DFT results

Task: estimate the DFT-r2SCAN result for FrH5I2O6F4 (P21/c).
Answer: minimum H–O interatomic distance 0.99 Å, minimum I–O interatomic distance 1.77 Å, minimum I–F interatomic distance 2.00 Å and minimum Fr–F interatomic distance 3.15 Å

Q: What does DFT-r2SCAN give for ZrVCo (Amm2)?
A: The minimum V–Co interatomic distance is 2.41 Å, the minimum Zr–Co interatomic distance is 2.82 Å and the NN Zr–Zr separation is 2.85 Å.

Q: What does r2SCAN+rVV10 give for Ba(OH)Br·4H2O (P-1)?
A: The minimum O–H interatomic distance is 0.97 Å, the minimum H–Br interatomic distance is 2.36 Å and the minimum Ba–O interatomic distance is 2.74 Å.

Q: What does DFT-r2SCAN give for CuTaSe3 (Pnma)?
A: The minimum Cu–Se interatomic distance is 2.36 Å and the minimum Ta–Se interatomic distance is 2.42 Å.

Task: estimate the DFT-r2SCAN result for Pd2Cu2Au3 (C2/m).
Answer: minimum Pd–Cu interatomic distance 2.65 Å, minimum Pd–Au interatomic distance 2.75 Å and NN Au–Au separation 2.76 Å

Task: estimate the DFT-r2SCAN result for Hf2TiPdN (P4/mmm).
Answer: minimum Ti–N interatomic distance 2.05 Å, minimum Hf–N interatomic distance 2.19 Å and minimum Hf–Pd interatomic distance 3.00 Å

Task: estimate the DFT-r2SCAN result for Pd14PtSe (Amm2).
Answer: minimum Pd–Se interatomic distance 2.51 Å, minimum Pd–Pt interatomic distance 2.72 Å and NN Pd–Pd separation 2.74 Å

Q: What does r2SCAN+rVV10 give for mercury(I) nitrite (P21/c)?
A: The minimum N–O interatomic distance is 1.23 Å and the minimum Hg–O interatomic distance is 2.27 Å.

Q: What does DFT-r2SCAN give for Ca(HF)(AsF6)2 (P21/c)?
A: The minimum H–F interatomic distance is 0.94 Å, the minimum As–F interatomic distance is 1.69 Å and the minimum Ca–F interatomic distance is 2.32 Å.

Task: estimate the DFT-r2SCAN result for BaHgCr2O8 (R-3).
Answer: minimum Cr–O interatomic distance 1.63 Å, minimum Hg–O interatomic distance 2.34 Å and minimum Ba–O interatomic distance 2.92 Å

Q: What does r2SCAN+rVV10 give for K2BaMgBr6 (P21/c)?
A: The minimum Mg–Br interatomic distance is 2.67 Å, the minimum Ba–Br interatomic distance is 3.17 Å and the minimum K–Br interatomic distance is 3.25 Å.

Q: What does r2SCAN+U give for Li2GaVO4 (P-1)?
A: The minimum Ga–O interatomic distance is 1.98 Å, the minimum V–O interatomic distance is 2.00 Å and the minimum Li–O interatomic distance is 2.10 Å.

Q: What does DFT-r2SCAN give for Ti2Mo3Si3 (Ibam)?
A: The NN Mo–Mo separation is 2.47 Å, the NN Si–Si separation is 2.47 Å, the minimum Mo–Si interatomic distance is 2.55 Å and the minimum Ti–Si interatomic distance is 2.57 Å.

Task: estimate the DFT-r2SCAN result for Ca2HgAsP (Cmc21).
Answer: minimum Hg–P interatomic distance 2.59 Å, minimum Hg–As interatomic distance 2.78 Å and minimum Ca–P interatomic distance 2.86 Å

Task: estimate the DFT-r2SCAN result for Mn2Te3 (P21/m).
Answer: minimum Mn–Te interatomic distance 2.72 Å

Task: estimate the r2SCAN+U result for Li5UO5 (C2/m).
Answer: minimum Li–O interatomic distance 1.91 Å and minimum U–O interatomic distance 2.09 Å

Q: What does r2SCAN+rVV10 give for C4H6N2O (C2/c)?
A: The minimum H–O interatomic distance is 1.00 Å, the minimum H–N interatomic distance is 1.03 Å, the minimum C–H interatomic distance is 1.08 Å, the minimum C–N interatomic distance is 1.32 Å and the NN C–C separation is 1.37 Å.

Q: What does DFT-r2SCAN give for BaNb2F11 (Ibam)?
A: The minimum Nb–F interatomic distance is 1.94 Å and the minimum Ba–F interatomic distance is 2.65 Å.

Task: estimate the DFT-r2SCAN result for Sr3CuSn3 (C2/m).
Answer: minimum Cu–Sn interatomic distance 2.77 Å, NN Sn–Sn separation 2.93 Å and minimum Sr–Sn interatomic distance 3.35 Å

Task: estimate the DFT-r2SCAN result for Ni7GaP2 (I4/mmm).
Answer: minimum Ni–P interatomic distance 2.19 Å, minimum Ni–Ga interatomic distance 2.52 Å and NN Ni–Ni separation 2.52 Å

Task: estimate the DFT-r2SCAN result for Pd14CuTe (Amm2).
Answer: minimum Pd–Cu interatomic distance 2.70 Å, minimum Pd–Te interatomic distance 2.70 Å and NN Pd–Pd separation 2.72 Å

Task: estimate the r2SCAN+rVV10 result for Ba3ScP3 (P21/c).
Answer: minimum Sc–P interatomic distance 2.54 Å and minimum Ba–P interatomic distance 3.08 Å

Q: What does DFT-r2SCAN give for LaCu9Al2 (I41/amd)?
A: The minimum Cu–Al interatomic distance is 2.47 Å and the minimum La–Cu interatomic distance is 3.21 Å.

Q: What does DFT-r2SCAN give for zinc fluosilicate (P-31c)?
A: The minimum Si–F interatomic distance is 1.69 Å and the minimum Zn–F interatomic distance is 2.03 Å.